1. interstitial H in a stack of amorphous Al2O3 between Ru(0001) electrodes, 3.1 Å inside the electrode from interface 1, 10.5×10¹³ per cm²: r2SCAN meta-GGA (remark: one site in one model) distance from the H atom to its nearest bonded neighbour, Ru 1.91 Å, atoms-in-molecules (AIM) net charge on the hydrogen atom -0.24 e